Computed values

| compound | symmetry | system | method | remark | result |
|---|---|---|---|---|---|
| trigonal In$_{3}$Au$_{3}$PdSn$_{2}$ | P3m1, No. 156 | Sn-site Sb (SbSn) (10-fold site), 1 in 8 | HSE12s | - | density of states within about 0.4 eV of the Fermi level 0.314 states/eV per atom |
| tetragonal K$_{3}$OBr | P4/mbm, No. 127 | (101) facet, 10.6 Å film | DFT-PBEsol | - | ionization potential 1.70 eV |
| tetragonal Sc$_{2}$MoGa$_{5}$ | I4mm, No. 107 | (100) facet, 9.2 Å film | DFT-r2SCAN | - | mean distance to the nearest neighbour 2.619 Å; distance between the film's outermost nuclei 8.594 Å; shortest distance between two atoms 2.482 Å |
| Hf2GeSiO8 | Cmmm | neutral O vacancy (next to 1 Ge, 1 Hf and 1 Si), 24-atom cell, from the pure elements | DFT-PBEsol | - | formation energy 3.75 eV |
| hexagonal SrAgP | P6$_{3}$/mmc, No. 194 | (11-20) facet, 4.4 Å film | HISS | doubtful: it includes the strain energy of another functional's geometry | surface energy 0.83 J/m2 |
| BiSe2 | C2/m | sheet, 1 layer | r2SCAN+D3(BJ) | - | cleavage energy 0.44 J/m2 |
| monoclinic MgZnCd$_{4}$S$_{2}$Se$_{4}$ | Cm, No. 8 | - | PET-OMAD-S (machine-learned potential) | - | formation energy -0.72 eV/atom |
| monoclinic Ca$_{2}$BiF | P2$_{1}$/c, No. 14 | - | DFT-PBEsol | - | volume 25.7 Å³/atom |
| tetragonal MgHf$_{4}$In$_{5}$ | P4/mmm, No. 123 | - | PET-OMAD-S (machine-learned potential) | without LO-TO splitting | highest zone-center phonon 219 cm-1 |
| monoclinic Sr$_{3}$IrC$_{3}$P$_{2}$N | Pm, No. 6 | - | DFT-r2SCAN | - | shear modulus (Hill average) 17.52 GPa; Young's modulus (Hill average) 44.90 GPa; Poisson's ratio (Hill average) 0.281; longitudinal speed of sound in a polycrystal 3.642 km/s; transverse speed of sound in a polycrystal 2.009 km/s; elastic Debye temperature 239.0 K |
| TaNb2CN2 | P3m1 | - | DFT-r2SCAN | - | lattice constant a 3.004 Å; lattice constant c 16.57 Å |
| monoclinic BaAu$_{8}$Cu$_{4}$ | C2/m, No. 12 | Au-site Ag (AgAu) (14-fold site), 1 in 16 | DFT-HSE06 | - | substitution energy 0.04 eV |
| Ti$_{5}$O$_{2}$ | - | (001)-oriented slab, about 8 Å thick | DFT-HSE06 | - | calculated band gap 0.00 eV |
| purple plague (AuAl2) | Fm-3m | Si substituting for Al, 1 in 16 | DFT-r2SCAN | - | lattice constant a 5.995 Å; mean distance from the doped site to its 4 nearest neighbours 2.576 Å; change in volume per atom -0.567 % |
| In4Ga3As3Sb4 | P1 | Te substituting for As (next to 4 In), 1 in 6 | PET-MAD-S 1.6 (machine-learned potential) | - | substitution energy -0.07 eV |
| monoclinic ordered Cd$_{0.8}$Zn$_{0.2}$Te | Cm, No. 8 | (010) facet, 9.0 Å film | N12 | - | ionization potential 5.04 eV |
| hexagonal Rb$_{2}$K$_{4}$SbBi | P-6m2, No. 187 | Rb-site Ba (BaRb) (next to 3 Bi and 6 K), 1 in 6 | DFT-r2SCAN | doubtful: the moment doesn't fit the electron count, so bands are partly filled on this k-mesh | calculated gap between filled and empty levels 0.000 eV |
| montroydite (HgO) | Pnma | Co substituting for Hg, 1 in 16 | rVV10 | - | net spin moment of the cell 3 μB; largest spin moment on one atom 2.334 μB |
| cubic ScHfIrCo | F-43m, No. 216 | - | DFT-PBEsol | - | volume 15.8 Å³/atom |
| A15 Nb$_{3}$Ir | - | - | TM | - | density of states within about 0.4 eV of the Fermi level 0.752 states/eV per atom |
| monoclinic Ge$_{2}$Si | Cm, No. 8 | - | DFT-r2SCAN | - | lattice constant a 6.811 Å; lattice constant b 11.80 Å; lattice constant c 6.500 Å |
| monoclinic SrPt$_{3}$P | C2/m, No. 12 | - | TPSS | - | density of states within about 0.4 eV of the Fermi level 0.401 states/eV per atom |
| rock-salt scandium nitride | - | Sc-site Re (ReSc), 6.25% Re | rMS-RPBEl | - | density of states within about 0.4 eV of the Fermi level 0.131 states/eV per atom; spin polarisation near the Fermi level -25.33 %; net spin moment of the cell 2 μB; largest spin moment on one atom 1.255 μB |
| Ir4SbAs3S4 | R3 | - | rSCAN | doubtful: it includes the strain energy of another functional's geometry | formation energy -0.65 eV/atom |